CrV2MoO6 (space group R3); r2SCAN+U; vibrational free energy F_vib at T = 50 K 72 meV atom⁻¹; vibrational free energy F_vib at T = 100 K 71 meV atom⁻¹; vibrational free energy F_vib at T = 200 K 65 meV atom⁻¹; vibrational free energy F_vib at T = 298 K 52 meV atom⁻¹; vibrational free energy F_vib at T = 600 K -22 meV atom⁻¹; vibrational free energy F_vib at T = 1000 K -175 meV atom⁻¹
Ca4Nb2O9 (space group P2_1/c); r²SCAN (remark: without LO-TO splitting); highest-frequency Γ mode without LO–TO splitting 796 cm^-1